First-principles data

We ran B3LYP-D4/C-PCM on HCl-induced splitting of Ga(OH)2(H2O)-AsH2 (GaAs model cluster) at its Ga–As bond under aqueous conditions (3 additional explicit water molecules, 1 M preassociated etchant, incoming ligand binds to the metal first) (remark: this method missed its lab check; the metal has fewer neighbors than in many solids, so may react far more easily than its film; the metal may hold too few waters; ωB97M-V's barriers on metals are below measured ones) and found that its rise in G at 25 °C evaluated between the same two points as the ωB97M-V barrier is 75.3 kJ/mol.
When a surface As atom (bonded to 3 Ga, and to C of the adsorbate; 0.4 Å below the adsorbate-free surface's top heavy atom) beside intact adsorbed hexafluoroacetylacetone (enol) on clean GaAs(110) surface (θ = 0.74 nm⁻²) is calculated with PBEsol ΔSCF on r²SCAN+rVV10 geometries (remark: its lab check passed, but had no case like this; its calibration, in a metal, may not carry over), the As 3d5/2 binding energy (referenced to the vacuum level of the adsorbate-free surface, calibrated to one measured line) is 46.25 eV.
We ran DD-PBE0 on r²SCAN+rVV10 geometries on bismuth- and potassium-codoped perovskite BaTiO3, 1 Bi and 1 K for Ba per 8 formula units (energetically most favorable arrangement found, stress-free monoclinic cell (Cm)) (remark: not checked against measurements; functionals give different space groups) and found that its calculated band gap is 3.33 eV.
When an intermediate minimum on the potential energy surface for the gas-phase ligand exchange TaI5 + BCl3 → TaClI4 + BCl2I (singlet spin state, old bonds retained alongside the new) is calculated with ωB97X-D3(BJ), the r(Ta–I) of the scissile bond is 2.83 Å, the bond order (Mayer) of the Ta–I bond broken on going from reactants to products is 0.74, the r(B–Cl) of the scissile bond is 1.92 Å, the bond order (Mayer) of the B–Cl bond broken on going from reactants to products is 0.84, the Ta–Cl distance (bond formed in the reaction) is 2.60 Å and the Mayer bond order (MBO) of the Ta–Cl bond created during the reaction is 0.53.
When an O atom (bonded to 2 Ga and 1 Zn; 3.94 Å from the defect) at interstitial H (charge +1; as a hydroxyl; nearest metals Ga at 2.4 Å, Zn at 2.5 Å, Ga at 2.6 Å, Ga at 3.0 Å and Ga at 3.1 Å) in amorphous gallium zinc oxide with an atomic Ga:Zn ratio of 2:1 is calculated with HSE06 on r²SCAN geometries (remark: such values missed their lab check; a learned potential made the glass), the oxygen-17 quadrupolar coupling C_Q is 5.08 MHz.
When a lanthanum-on-germanium substitution (La_{Ge}) in tetragonal GeO2 is calculated with HSE06, the closest lanthanum–oxygen distance, charge state 0 is 2.16 Å, the off-center distance of the La dopant, charge state 0 is 0.45 Å, the closest lanthanum–oxygen distance, charge state -1 is 2.16 Å and the off-center distance of the La dopant, charge state -1 is 0.37 Å.
We ran r2SCAN on a Ga atom (with a share of the trapped electrons; neighbours O at 1.88, 1.90 and 1.93 Å; nearest metal In at 2.70 Å; 1.42 Å from the defect) at an O vacancy (charge 0; the missing O was bonded to 1 In and 3 Ga; nearest metals Ga at 1.4 Å, In at 2.0 Å, Ga at 2.3 Å, Ga at 2.6 Å and Ga at 3.5 Å) in amorphous multicomponent oxide with In, Ga and Zn cations in a mole ratio of 1:2:1 (remark: such values missed their lab check; a learned potential made the glass) and found that its nuclear quadrupole coupling constant C_Q of ⁷¹Ga is 15.2 MHz and its quadrupolar asymmetry is 0.46.
When the etch step CH3Cl(g) → CH3 (on 1 P) + Cl (on 1 Ga) (CH3Cl breaking its C-Cl bond) on bare GaP(110) (1.25 nm² cell) is calculated with RPBE//r²SCAN+rVV10 (remark: not checked against measurements), the adsorption energy of the reactant in the initial state, negative when bound is 0.06 eV and the ΔE_rxn (separated reactants → product) is -1.03 eV.
We ran r2SCAN on an O atom (bonded to 1 Ga and 2 Zn; 3.43 Å from the defect) at interstitial H (charge +1; as a hydroxyl; nearest metals Zn at 2.4 Å, Zn at 2.5 Å, Ga at 2.6 Å, Zn at 2.7 Å and Ga at 3.4 Å) in amorphous Ga-Zn oxide (Ga:Zn = 1:2) (remark: such values missed their lab check; a learned potential made the glass; includes a lasting rearrangement of the glass) and found that its oxygen-17 quadrupolar coupling C_Q is 5.52 MHz and its quadrupolar asymmetry is 0.24.
We ran optB88-vdW on rev-vdW-DF2 geometries on an ordered monolayer of the phosphonic acid C8H19O3P (R-PO(OH)2 → RPO3* + H2, R = octyl) on clean Ir(111) (molecular coverage 3.93 nm⁻², 1 per periodic cell) (remark: not checked against measurements; a thicker slab probably binds a little more strongly) and found that its reaction energy per molecule relative to the uncoated surface and gas-phase molecules (negative = favorable) is -1.77 eV.
We ran HSE06 ΔSCF on r²SCAN geometries on an O atom (neighbours Zn at 2.02 Å (which has 4 O), In at 2.10 Å (5 O), In at 2.25 Å (6 O), In at 2.28 Å (6 O); 2.65 Å from the defect) at an O vacancy holding one H (charge +1; as H on metal; the missing O was bonded to 3 In and 1 Zn; nearest metals In at 2.0 Å, Zn at 2.2 Å, In at 2.2 Å, In at 2.7 Å and Zn at 3.3 Å) in amorphous indium zinc oxide with an atomic In:Zn ratio of 2:1 (remark: not checked against measurements; a learned potential made the glass; without the cell's charged background, about 0.2 eV higher per unit of positive charge) and found that its E_B(O 1s) − ⟨E_B(O 1s, defect-free film)⟩ is 0.39 eV.
When La on Hf's site in HfSiO4 (I41/amd) (charge +1, spin 1, about C1 symmetry, nucleus: Hf with 8 O at 2.04 to 2.29 Å, 2.08 Å from the atom with the most spin, mean of 2 alike) is calculated with r²SCAN on HSE06 geometries (remark: the defect's images may have set the spin's place; the isotropic part lacks core polarization), the ¹⁷⁷Hf Fermi contact hyperfine interaction is -7.95 MHz and the ¹⁷⁷Hf anisotropic hyperfine parameter b (A∥ = a + 2b) is -0.27 MHz.
When H interstitial near the o-Hf0.5Zr0.5O2(100)/a-SiO2 interface (2.3 Å into orthorhombic Hf0.5Zr0.5O2 from interface 1, bonded to 1 O in charge state +1 and to 1 Si in charge state -1) is calculated with TASK (remark: one site in one model; shallow levels aren't counted; its depth differs with its charge), the lowest-formation-energy charge state at the VBM of orthorhombic Hf0.5Zr0.5O2 is 1 e and the favored charge state at E_F = E_C of orthorhombic Hf0.5Zr0.5O2 is -1 e.
When a Zn atom (bonded to 4 O at 1.93 to 2.00 Å) in amorphous Ga-Zn oxide (Ga:Zn = 1:5) (defect-free, quenched sample 4) is calculated with LAK on r²SCAN geometries (remark: such values missed their lab check; a learned potential made the glass), the zinc-67 quadrupolar coupling C_Q is -16.3 MHz.
We ran harmonic transition-state theory on optB88-vdW//rev-vdW-DF2 on *Al(C2H5)3I + *Cu → *Al(C2H5)2I + *Cu(C2H5) on CuAl2(101) (θ phase, Al/Cu-terminated) (remark: the same calculation in rev-vdW-DF2 missed its lab check on barriers; a lower path, on which other bonds change too, may exist; only an estimate, as no saddle converged) and found that its log10 of the forward rate constant in site⁻¹ s⁻¹ at 200 °C and unit coverages is 6.2, its log10 of the forward rate constant in site⁻¹ s⁻¹ at 300 °C and unit coverages is 7.3 and its log10 of the forward rate constant in site⁻¹ s⁻¹ at 400 °C and unit coverages is 8.1.
We ran r²SCAN+rVV10 on the reaction ZrH* + F* + H2(g) → ZrH2* + HF(g) at a top Zr atom (originally bonded to 6 F; already out on the surface, 6.4 Å from its lattice site) on surface-fluorinated monoclinic ZrO2(-111) (F coverage: 18.0 atoms/nm²) (after surface restructuring, in a cell of 1.33 nm²) (remark: not checked against measurements; includes a rearrangement of the surface; the surface has many rebuilt forms, and lower ones may exist; the surface is metastable, as it has a lower form) and found that its reaction energy of the ligand's uptake is 1.93 eV.
When the carbon–phosphorus complex (C_{O}–P_{Si}) in low quartz (SiO2) (N↑ − N↓ equivalent to 0 μB at q = +3 and 1 μB at q = +2) is calculated with DD-r²SCAN (remark: one charge is never the lowest (negative U); the pair isn't bound at some charges; an unsure charge correction), the mass-weighted structural difference ΔQ = (Σ m_i ΔR_i²)^½ between charge states +3 and +2 is 10.11 amu^½ Å and the maximum atomic displacement between charge states +3 and +2 is 0.87 Å.
We ran r2SCAN on an O atom (bonded to 4 Zn; 2.97 Å from the defect) at an O vacancy holding one H (charge -1; as H on metal; the missing O was bonded to 1 In and 3 Zn; nearest metals Zn at 1.8 Å, Zn at 2.0 Å, Zn at 2.2 Å, In at 2.7 Å and Zn at 3.0 Å) in amorphous indium zinc oxide with an atomic In:Zn ratio of 1:5 (remark: such values missed their lab check; a learned potential made the glass; it may ionize in a larger cell; metals trap two of the electrons, and in HSE06 such forms are almost never as stable as charge +1; includes a lasting rearrangement of the glass) and found that its oxygen-17 quadrupolar coupling C_Q is 3.34 MHz and its quadrupolar asymmetry is 0.48.
We ran RPBE on a single Mn atom adsorbed on Ta(100) (remark: the same calculation in r2SCAN+rVV10 missed its lab check on barriers; functionals disagree on its spin) and found that its lowest hopping diffusion barrier is 1.072 eV.
When O on N's site with added H near the interface of Al2O3 on GaN(0001) (distance from interface 2 6.2 Å, within GaN, (000-1) N-face in contact with Al2O3) is calculated with HSE06 (remark: one site in one model; this method missed its lab check), the one third of the trace of the 69Ga hyperfine tensor A, atom with the most spin, charge state +1 is 1068.0 MHz.
When an O atom (bonded to 3 In and 1 Ga; 3.38 Å from the defect) at an O vacancy holding one H (charge -1; as H on metal; the missing O was bonded to 1 In, 1 Ga and 1 Zn; nearest metals Zn at 1.5 Å, Ga at 1.8 Å, In at 2.0 Å, Ga at 2.7 Å and Zn at 3.5 Å) in amorphous multicomponent oxide with In, Ga and Zn cations in a mole ratio of 2:1:1 is calculated with HSE06 on r²SCAN geometries (remark: such values missed their lab check; a learned potential made the glass; the structure isn't a minimum in HSE06; it may ionize in a larger cell; metals trap two of the electrons, and in HSE06 such forms are almost never as stable as charge +1), the oxygen-17 quadrupolar coupling C_Q is -2.49 MHz.
We ran RPBE on r²SCAN geometries on interstitial In in TaC (Fm-3m) (remark: not checked against measurements; it pushes an atom of C off its site) and found that its dissolution energy of In, referenced to bulk In is 12.58 eV.
We ran HSE06-D3(BJ)//r²SCAN+rVV10 on the etch step (*Ge)2(*GeH)Ge(SH) + H2O(g) + H2O(g) → (*Ge)(*GeH)Ge(OH)(SH) + *GeH + H2O(g) (H2O breaking the Ge-Ge back bond, with a second H2O as the proton's relay) on Ge(100)-(2×1) slab, one SH plus one H per dimer, every SH on the same row side (starting bond lengths at the Ge site: S 2.26, Ge 2.45, Ge 2.46, Ge 2.50 Å, 1.28 nm² cell) (remark: not checked against measurements) and found that its co-adsorption energy of both molecules before reaction (negative if bound) is -0.92 eV, its reaction energy from the separated reactants to the separated products is 0.85 eV, its E_rxn at the best site found, isolated reactants to isolated products is 0.67 eV and its ΔE from separated reactants to adsorbed products, prior to desorption is 0.34 eV.
We ran HSE06 on the scandium–tungsten complex (Sc_{Hf}–W_{Hf}) in monoclinic HfO2 (charge -1, spin 1, about C1 symmetry, nucleus: Hf with 7 O at 2.05 to 2.25 Å, 3.41 Å from the atom with the most spin) and found that its integrated spin magnetization in the atom's Voronoi volume is 0.004 electrons and its atomic d spin population ρ_d (PAW sphere) is 0.003 electrons.